| Compound | Symmetry | Method | Result |
|---|---|---|---|
| C9H10BrNO4S | P-1 | r2SCAN+rVV10 | N 2p electron count per atom (filled states) 3.8; centre of gravity of the occupied N 2p states with respect to the top of the valence band -4.43 eV; S 3p electron count per atom (filled states) 1.5; centre of gravity of the occupied S 3p states with respect to the top of the valence band -6.99 eV; Br 4p electron count per atom (filled states) 5.0; centre of gravity of the occupied Br 4p states with respect to the top of the valence band -2.14 eV |
| Ba3CeHf2O9 | P-3m1 | r2SCAN shifted to the HSE06 gap | lowest photon energy with direct absorption coefficient α_dir ≥ 1 μm⁻¹ 4.60 eV; calculated excess of the optical onset over the energy gap 0.30 eV; lowest photon energy with direct absorption coefficient α_dir ≥ 10 μm⁻¹ 4.69 eV; absorption coefficient at 589 nm from direct transitions 0.00 per μm; maximum theoretical PV efficiency for a 0.5-micrometer-thick absorber (direct absorption only) 0.0 % |
| Rh₂MoO₆ (rhodium molybdenum oxide) | P4₂/mnm | DFT (r2SCAN) | Rh 4d electron count per atom (filled states) 7.2; band center ε_4d − EF of occupied Rh states -2.99 eV; Mo 4d electron count per atom (filled states) 3.4; band center ε_4d − EF of occupied Mo states -5.52 eV; O 2p electron count per atom (filled states) 4.8; band center ε_2p − EF of occupied O states -4.83 eV |
| YZnAsO | R3̄m | r2SCAN shifted to the HSE06 gap | calculated excess of the optical onset over the energy gap 1.11 eV; lowest photon energy with direct absorption coefficient α_dir ≥ 10 μm⁻¹ 3.08 eV; absorption coefficient at 589 nm from direct transitions 0.20 per μm; maximum theoretical PV efficiency for a 0.5-micrometer-thick absorber (direct absorption only) 8.6 % |
| CaMgNi | Pnma | DFT (r2SCAN) | closest Mg–Ni contact distance 2.68 Å; closest Ca–Ni contact distance 3.01 Å |
| C₂₀H₂₈N₆O₆S₂ | P1̄ | r2SCAN+rVV10 | volume 9.4 A^3/atom |
| nickel(III) fluoride | R3̄ | r2SCAN+U | depth of the other spin channel's band edge below the valence band maximum 0.10 eV; spin splitting between the conduction band edges 0.57 eV |
| RhPt3B2 | C2/m | DFT (r2SCAN) | bandwidth of hyperbolic dispersion 0.00 eV; average imaginary part of the interband relative permittivity (800–2500 nm) 23 |
| Cd5(AsO4)3Cl | P63/m | DFT (r2SCAN) | VB1–VB2 splitting 0.53 eV |
| Eu₂NI | R3̄m | r2SCAN+rVV10 | abs(m_spin) on Eu (SOC) 6.63 μ_B; abs(m_spin) on N (SOC) 0.23 μ_B; total spin mag. moment incl. SO coupling 13.96 μB per formula unit |
| Cs₂GeF₄ | P2₁/m | r2SCAN shifted to the HSE06 gap | refractive index extrapolated to infinite wavelength 1.45; electronic contribution to the dielectric constant 2.10; n at 589 nm 1.46; long-wavelength birefringence 0.017; Δn(589 nm) 0.020; Abbe value 42 |
| GaSeS | P1 | DFT (r2SCAN) | non-SOC r2SCAN band gap 1.23 eV |
| Zr₄NiCuP₂ (zirconium nickel copper phosphide) | Pm | DFT (r2SCAN) | ρ × λ (worst axis) 37.1 ×10⁻¹⁶ Ω m²; current spin polarisation P 18 % |
| Ba-Mg-Ag-Ga compound BaMgAgGa₂ | Imm2 | DFT (r2SCAN) | unsigned quadrupole coupling constant (QCC) of Mg 3.05 MHz; position of the highest-frequency peak in the magnesium NQR spectrum 0.873 MHz; principal component of the electric field gradient at the silver site 8.84 ×10²¹ V/m²; asymmetry parameter η of the Ag EFG tensor 0.22 |
| Rb₂Ag₂NpTe₄ (rubidium silver neptunium telluride) | C2/m | r2SCAN+rVV10 | largest spin magnetic moment in an atom-centered sphere 3.36 μ_B |
| C₁₆H₁₂N₂O₃ | P1̄ | hybrid DFT (HSE06) | calculated band gap Eg 3.16 eV |
| BPI₃Br₃ | Pnma | r2SCAN+rVV10 | B 2p electron count per atom (filled states) 2.3; P 3p electron count per atom (filled states) 3.0; I 5p electron count per atom (filled states) 5.0; centre of gravity of the occupied I 5p states with respect to the top of the valence band -1.66 eV; Br 4p electron count per atom (filled states) 5.2; centre of gravity of the occupied Br 4p states with respect to the top of the valence band -1.78 eV |
| Ir-Al compound IrAl₅ | I4/mcm | DFT (r2SCAN) | density of states at the Fermi energy 0.26 per eV per atom |
| CaAgScTe₃ (calcium silver scandium telluride) | Cmcm | r2SCAN+rVV10 | ΔE_hull 61 meV/atom; cohesive energy 4.05 eV per atom; crystallographic density Dx 5.79 g/cc; formation energy with SOC -1.194 eV per atom |
| Hf-Be compound Hf₂Be₁₇ | P6₃/mmc | DFT (r2SCAN) | ρ × λ (worst axis) 22.7 ×10⁻¹⁶ Ω m² |
| Ti3NiRh2Ga3 | P-62m | DFT (r2SCAN) | average imaginary part of the interband relative permittivity (800–2500 nm) 36 |
| SrScZn2Ga2 | P-3m1 | DFT (r2SCAN) | principal component of the electric field gradient at the strontium site -3.98 ×10²¹ V/m²; asymmetry parameter η of the Sr EFG tensor 0.00; unsigned quadrupole coupling constant (QCC) of Sr 29.4 MHz; position of the highest-frequency peak in the strontium NQR spectrum 4.90 MHz; principal component of the electric field gradient at the scandium site 0.81 ×10²¹ V/m²; asymmetry parameter η of the Sc EFG tensor 0.00 |
| Sc-Ni-Ru compound Sc₈Ni₂Ru | C2/m | DFT (r2SCAN) | Sc 3d electron count per atom (filled states) 1.9; band center ε_3d − EF of occupied Sc states -1.36 eV; Ni 3d electron count per atom (filled states) 8.8; band center ε_3d − EF of occupied Ni states -2.03 eV; Ru 4d electron count per atom (filled states) 7.6; band center ε_4d − EF of occupied Ru states -2.13 eV |
| La-Co compound La₈Co₃ | R3̄ | DFT (r2SCAN) | La 5d electron count per atom (filled states) 2.3; band center ε_5d − EF of occupied La states -1.44 eV; La 4f electron count per atom (filled states) 0.2; band center ε_4f − EF of occupied La states -1.26 eV; Co 3d electron count per atom (filled states) 7.9; band center ε_3d − EF of occupied Co states -1.69 eV |